Formula	Symmetry	Case	Theory	Remark	Result
In2Se3S2	Cm	-	MS-PBEl	-	hole effective mass m_h* harmonically averaged over directions 0.410 mₑ
MgNb2Rh3 intermetallic	P4/mmm	(101) surface, 11.2 Å film	DFT-HSE06	-	calculated band gap 0.00 eV
Ba2AgLiTe2F2	P-4m2	-	DFT-HSE06	-	average volume per atom 25.0 Å³ per atom
Ti4Al3	Cmmm	-	vdW-DF-C09	-	DOS near E_F (about ±0.4 eV) 0.692 states/eV per atom
Mg6RhAg intermetallic	I4/mmm	(100) surface, 6.8 Å film	DFT-PBEsol	-	work function 3.85 eV
Nb2MoSe2Te4	P3m1	P replacing Se (P_Se) (site 1 of 2), 1 in 8	MS-B86bl	doubtful: it includes the strain energy of another functional's geometry	energy of substitution 1.11 eV
Ag6InSb (silver indium antimonide)	P4/mmm	Au replacing Ag (Au_Ag) (next to 8 Ag, 2 In and 2 Sb), 1 in 24	MACE-MPA-0 (machine-learned potential)	-	energy of substitution -0.16 eV
PtNi6Zn2 intermetallic	C2/m	(100) surface, 7.6 Å film	vdW-DF	-	net magnetization 0.30 μB per atom
Mn	Pm-3n	(110) surface, 8.5 Å film	DFT-PBEsol	doubtful	DOS near E_F (about ±0.2 eV) 1.466 states/eV per atom; spin polarization near E_F -2.29 %; largest atomic spin magnetic moment 3.071 Bohr magnetons
Ni2B	Fm-3m	(111) surface, 8.3 Å film	DFT-r2SCAN	-	work function 4.63 eV
In8P3As5	R3m	neutral As vacancy (site 5 of 5), 48-atom cell	DFT (LDA)	doubtful	net spin magnetisation per cell 0.339 Bohr magnetons; largest atomic spin magnetic moment 0.039 Bohr magnetons
K2CdP2O7	C2/c	S replacing O (S_O) (site 3 of 4), 1 in 14	SevenNet-l3i5+D3(BJ) (machine-learned potential)	-	energy of substitution 2.98 eV
hafnium(IV) sulfide (HfS2)	-	Te replacing S (Te_S) in a sheet, 1 in 24	DFT-r2SCAN	-	E_vac − E_VBM 6.50 eV
ordered Mg0.5Zn1.5AgF5	Cm	-	DFT-HSE06	-	crystal density 4.921 g/cc; nearest-neighbor distance averaged over all atoms 2.062 Å; a-axis lattice constant 10.53 Å; lattice parameter b 3.938 Å; cell length c 10.19 Å; lattice angle β of the conventional cell 90.23 degrees
Zn2Ag3 intermetallic	C2/m	-	MACE-MPA-0 (machine-learned potential)	-	ΔH_f -0.05 eV/atom
ordered InSe0.125S0.875	R3m	-	r2SCAN+D3(BJ)	-	average volume per atom 26.9 Å³ per atom
V3Al2C (vanadium aluminum carbide)	P4132	Pb replacing Al (Pb_Al), 1 in 8	optB88-vdW	-	DOS near E_F (about ±0.4 eV) 0.585 states/eV per atom
LiCa4B3N6	Im-3m	Ge replacing B (Ge_B), 1 in 6	AM05	-	net spin magnetisation per cell 1 Bohr magnetons; largest atomic spin magnetic moment 0.249 Bohr magnetons
Sr2SnO4	P42/ncm	-	SevenNet-0 (machine-learned potential)	-	ΔH_f -2.43 eV/atom
In6AlAs4Sb3	R3m	neutral As monovacancy (V_As) (site 1 of 4), 42-atom cell	DFT-r2SCAN	-	avg. 1NN radial relaxation around the defect (+ outward, − inward) -0.378 Å; greatest distance moved by any host atom 1.076 Å
Sc2SbTe	R-3m	(11-20) surface, 4.1 Å film	DFT-PBEsol	-	specific surface energy 0.86 J/m²
Ti4CrWGa4 intermetallic	P4/m	-	DFT-PBEsol	-	DOS near E_F (about ±0.4 eV) 0.670 states/eV per atom; spin polarization near E_F -18.61 %; largest atomic spin magnetic moment 2.428 Bohr magnetons; energy relative to the composition-weighted average of Ti2CrGa2 and Ti2WGa2 in their P4/mbm forms -14.51 meV/atom
Sc4IrCoNi2 intermetallic	R-3m	(11-20) surface, 6.6 Å film	DFT-HSE06	-	work function 3.74 eV
Ba3ScTi2O9 (barium scandium titanium oxide)	P-3m1	neutral Ti monovacancy (V_Ti), 30-atom cell	r2SCAN+D3(BJ)-ATM	-	DOS near E_F (about ±0.4 eV) 0.116 states/eV per atom; spin polarization near E_F -41.58 %; net spin magnetisation per cell 6 Bohr magnetons; largest atomic spin magnetic moment 0.958 Bohr magnetons